First-principles data

r²SCAN run on NbB on diamond(001) finished: energy per unit interface area = 4.38 J/m²
r²SCAN run on amorphous SiO2/largely crystalline HfO2 with an oxide layer of 75% In and 25% V (remark: a learned potential made the glass) finished: Vt shift = -0.093 V, increase in stack thickness = 2.699 Å, excess energy per cation over the crystalline oxide = 0.250 eV